compound, case, method, remark, result
amorphous SiO2 with a surface F density of 4.1 nm⁻², "reaction MoOCl4 → MoOCl3* + Cl* (opening one of the surface's Si-O bonds), surface cell area 1.45 nm²", HSE06-D3(BJ)//r²SCAN+rVV10, r2SCAN+rVV10 missed its lab check on barriers; a higher saddle may lie on the way; one patch of a glass that a learned potential made; the slab has a lower form, activation barrier from the adsorbed state 1.39 eV; apparent barrier (transition state vs. separated reactants) 0.51 eV
clean Cu(111), "reaction Ru(acac)3 → C15H20O6Ru* + H* (by C-H scission; Ru(acac)3 = tris(acetylacetonato)ruthenium), surface cell area 1.48 nm²", optB88-vdW//r²SCAN+rVV10, r2SCAN+rVV10 missed its lab check on barriers, apparent barrier (transition state vs. separated reactants) 0.17 eV
bare TiN(100) versus amorphous SiO2 with 4.1 OH per nm², "initial uptake of tris(cyclopentadienyl)lanthanum with no inhibitor, precursor at 10 Pa", transition-state theory on r²SCAN+rVV10 (no better than guessing on published processes), "this method missed its lab check on sticking probabilities; first steps on ideal surfaces, not a film's selectivity; one patch of a glass that a learned potential made; the limits are for a further step that takes 1 s or no time; the slab has a lower form; this approach missed its lab check on selectivity; uptake on TiN(100) may be too high", lower end of the estimated range of log10 of the TiN(100) versus SiO2 uptake-rate ratio at 150 °C -2.3; lower end of the estimated range of log10 of the TiN(100) versus SiO2 uptake-rate ratio at 250 °C -2.8; lower end of the estimated range of log10 of the TiN(100) versus SiO2 uptake-rate ratio at 350 °C -3.1; upper limit of lg(R_TiN(100)/R_SiO2) at T = 150 °C 0.0; upper limit of lg(R_TiN(100)/R_SiO2) at T = 250 °C 0.0; upper limit of lg(R_TiN(100)/R_SiO2) at T = 350 °C 0.0
clean Mo(110), "MoCl5 adsorbed on a full inhibitor layer of 1,3-diisopropylimidazol-2-ylidene (bound by IiPr → C9H15N2* + ½ H2; 2.0 per nm²), surface cell area 1.54 nm²", r²SCAN+rVV10, "not checked against measurements; the adsorbed precursor is ionized, so this holds only at about one per cell; the reference layer relaxed to a lower form", "molecular adsorption energy, E(surface + molecule) − E(surface) − E(molecule) -2.66 eV"
W(110) with a (2×1) overlayer of 0.5 ML O in threefold hollow sites, "MoCl5 adsorbed on a full inhibitor layer of aniline (bound by aniline → C6H6N* + ½ H2; 3.5 per nm²), less one molecule per cell,, surface cell area 1.70 nm²", transition-state theory on rev-vdW-DF2//r²SCAN+rVV10, not checked against measurements; with estimated vibrations, Arrhenius activation energy of molecular desorption at 400 °C 1.77 eV; log10 of the molecular desorption rate constant in s⁻¹ at 250 °C 0.5; log10 of the molecular desorption rate constant in s⁻¹ at 400 °C 4.3; log10 of the molecular desorption rate constant in s⁻¹ at 550 °C 6.7
amorphous Si3N4 with 4.3 NH2 and 4.3 NH per nm², "reaction [C2H4S2]H* + Ru(EtCp)2 → [C2H4S2]Ru(EtCp)* + EtCpH (Ru(EtCp)2 = bis(ethylcyclopentadienyl)ruthenium) at a full inhibitor layer of 1,2-ethanedithiol (bound by ethanedithiol + NH2* → C2H5S2* + NH3; 3.4 per nm²), less one molecule per cell,, 1.16 nm² cell, gas at 10 Pa", transition-state theory on r²SCAN+rVV10, not checked against measurements; its edge-sharing tetrahedra may be unusually reactive; one patch of a glass that a learned potential made; the reference layer relaxed to a lower form; the slab has a lower form; with estimated vibrations, "E_a for desorption of the gaseous product (Arrhenius, 250 °C) 1.98 eV; log10 of the prefactor of desorption of the gaseous product in s⁻¹ at 250 °C 18.4; base-10 logarithm of the product desorption rate constant in s⁻¹ at 250 °C -0.6"
native copper oxide modeled as Cu2O(100) with 5.6 bridging OH nm⁻², "reaction O-[C6H11]* + HfCl4 → O-HfCl3* + [C6H11]Cl at a full inhibitor layer of 3-hexyne (bound by hexyne + H* → C6H11*; 2.8 per nm²), surface cell area 1.43 nm², p = 10 Pa", transition-state theory on optB88-vdW//r²SCAN+rVV10, not checked against measurements; a higher saddle may lie on the way; an unconfirmed saddle; other bonds change too; the separated products may be too high; with estimated vibrations, "log10 of the site-normalized net reaction rate in s⁻¹ at 150 °C, with competing channels neglected -24.7; log10 of the site-normalized net reaction rate in s⁻¹ at 250 °C, with competing channels neglected -20.2; log10 of the site-normalized net reaction rate in s⁻¹ at 350 °C, with competing channels neglected -17.2"
distorted bare cubic TaN(100) surface, "reaction HfCp2Cl2 → Hf(C5H5)Cl2* + C5H5* (HfCp2Cl2 = dichlorobis(cyclopentadienyl)hafnium), surface cell area 1.54 nm²", r²SCAN+rVV10, this method missed its lab check on barriers; a higher saddle may lie on the way; a structure isn't fully relaxed; the ideal slab's distortion is peculiar to this cell; the saddle covers only part of the step, apparent barrier (transition state vs. separated reactants) -2.15 eV
"amorphous MoO3 slab with a surface OH density of 4.1 per nm², modeling the native oxide on molybdenum", "reaction O-H* + HfCl4 → O-HfCl3* + HCl at a full inhibitor layer of ethanol (bound by EtOH + OH* → C2H5O* + H2O; 3.4 per nm²), surface cell area 1.46 nm²", rev-vdW-DF2//r²SCAN+rVV10, "not checked against measurements; from a constrained structure, not a true saddle; one patch of a glass that a learned potential made", "apparent barrier (transition state vs. separated reactants) -0.45 eV; activation barrier from the adsorbed state 0.99 eV; transition-state energy difference between the inhibited and uninhibited surfaces (inhibited − uninhibited, each at its best site) 0.04 eV"
product state of O-H* + Ru(dmpd)2 → O-Ru(dmpd)* + Hdmpd on amorphous Ta2O5 with 4.7 OH per nm², "reaction Ru(dmpd)* + H2 → RuH* + Hdmpd, surface cell area 1.27 nm², p = 10 Pa", transition-state theory on optB88-vdW//r²SCAN+rVV10, not checked against measurements; one patch of a glass that a learned potential made; the precursor's own reaction is doubtful; the reference surface relaxed to a lower form; the slab has a lower form, "E_a for desorption of the gaseous product (Arrhenius, 250 °C) 3.07 eV; base-10 logarithm of the product desorption rate constant in s⁻¹ at 250 °C -9.4"
clean Ru(0001), "reaction [C6H5N]H* + Rh(acac)3 → [C6H5N]Rh(acac)2* + Hacac (Rh(acac)3 = tris(acetylacetonato)rhodium) at a full inhibitor layer of aniline (bound by aniline → C6H6N* + ½ H2; 1.9 per nm²), surface cell area 1.57 nm², p = 10 Pa", transition-state theory on rev-vdW-DF2//r²SCAN+rVV10, not checked against measurements; the top may be a constrained point on the way into the layer; with estimated vibrations, "log10 k_fwd (k_fwd in s⁻¹, adsorbed reactant) at 250 °C -2.7"
bare a-HfO2, "reaction Ru(tmm)(CO)3 → Ru(tmm)(CO)2* + CO (Ru(tmm)(CO)3 = tricarbonyl(trimethylenemethane)ruthenium) at a full inhibitor layer of aniline (bound by aniline → C6H6N* + H*; 1.7 per nm²), surface cell area 1.19 nm², p = 10 Pa", transition-state theory on ωB97M-V//r²SCAN+rVV10, not checked against measurements; an unconfirmed saddle; one patch of a glass that a learned potential made; with estimated vibrations, "activation energy for reaction out of the adsorbed state from the Arrhenius equation at 250 °C 1.79 eV; log10 k_fwd (k_fwd in s⁻¹, adsorbed reactant) at 250 °C -4.6; log10 of the rate constant of the reverse reaction in s⁻¹ at 250 °C 5.4; log10 of the reaction probability at 250 °C -15.2"
bare TiN(100) surface, "Mo(CO)6 adsorbed on a full inhibitor layer of butyltrihydroxysilane (bound by Si(nBu)(OH)3 → SiC4H11O3* + ½ H2; 5.6 per nm²), surface cell area 1.78 nm², p = 10 Pa", transition-state theory on rev-vdW-DF2//r²SCAN+rVV10, not checked against measurements; with estimated vibrations, "log10(θ) at adsorption-desorption equilibrium for the intact molecule, 250 °C, reactions ignored -10.9"
"Si0.5Ge0.5(100)-(2×1), with one H on each dimer atom versus amorphous SiO2 with 4.1 OH per nm²", "initial uptake of RuO4 with no inhibitor, precursor at 10 Pa", transition-state theory on rev-vdW-DF2//r²SCAN+rVV10 (no better than guessing on published processes), "this method missed its lab check on sticking probabilities; first steps on ideal surfaces, not a film's selectivity; one patch of a glass that a learned potential made; the limits are for a further step that takes 1 s or no time; the slab has a lower form; this approach missed its lab check on selectivity", "common logarithm of the uptake rate on H-terminated SiGe normalized to that on SiO2 (lower limit, 150 °C) 12.1; common logarithm of the uptake rate on H-terminated SiGe normalized to that on SiO2 (lower limit, 250 °C) 10.4; common logarithm of the uptake rate on H-terminated SiGe normalized to that on SiO2 (lower limit, 350 °C) 9.1; upper limit of log10(uptake rate on H-terminated SiGe / uptake rate on SiO2) at 150 °C 24.6; upper limit of log10(uptake rate on H-terminated SiGe / uptake rate on SiO2) at 250 °C 22.8; upper limit of log10(uptake rate on H-terminated SiGe / uptake rate on SiO2) at 350 °C 21.4"
"hydroxylated hexagonal La2O3(0001), with 10.0 OH per nm²", "reaction Ru(tmm)(CO)3 → RuC7H6O3* (in which the surface's O-H bond parts; Ru(tmm)(CO)3 = tricarbonyl(trimethylenemethane)ruthenium), 1.20 nm² cell", r²SCAN+rVV10, "the slab has a lower form; the surface has many forms, and lower ones may exist", bond distance of the new C-O bond in the final state 1.33 Å
"disordered RuO2 layer on Ru(0001), with 3.8 OH per nm² (a model of ruthenium's native oxide)", "reaction Ru(EtCp)2 → C14H17Ru* + H* (by C-H scission; Ru(EtCp)2 = bis(ethylcyclopentadienyl)ruthenium) at a full inhibitor layer of butylphosphonic acid (bound by BuPO3H2 + OH* → PC4H10O3* + H2O; 3.8 per nm²), 1.57 nm² cell, gas at 10 Pa", transition-state theory on optB88-vdW//r²SCAN+rVV10, "not checked against measurements; its electronic state is in doubt; one patch of a glass that a learned potential made; the product can fall back, so it assumes a further step that takes 1 s; with estimated vibrations", "log10 of the site-normalized net reaction rate in s⁻¹ at 150 °C, with competing channels neglected -31.7; log10 of the site-normalized net reaction rate in s⁻¹ at 250 °C, with competing channels neglected -28.4; log10 of the site-normalized net reaction rate in s⁻¹ at 350 °C, with competing channels neglected -26.2"